Computed values

Compound, System, Theory, Remark, ¹⁷O quadrupolar coupling constant C_Q [MHz]
amorphous In-Ga oxide (In:Ga = 1:5), "O atom (bonded to 1 In and 2 Ga at 1.91 to 2.16 Å), defect-free, quenched sample 8", LAK on r2SCAN geometries, such values missed their lab check; a learned potential made the glass, 5.05
amorphous indium-gallium oxide (2:1 In:Ga), "O atom (bonded to 3 In; 1.80 Å from the defect) at an O vacancy holding two H (charge +2; as one H on metal and a hydroxyl; the missing O was bonded to 2 In and 2 Ga; nearest metals Ga at 1.9 Å, In at 2.2 Å, In at 2.3 Å, Ga at 3.3 Å and Ga at 3.5 Å)", HSE06 on r2SCAN geometries, such values missed their lab check; a learned potential made the glass, 4.44